Q: What does DFT-r2SCAN give for a Ti4AlSe8(100) slab (No. 216)?
A: The surface energy is 0.29 J/m².

Q: What does DFT-r2SCAN give for a MgHo2GeO6(010) slab (No. 14)?
A: The surface energy is 1.54 J/m².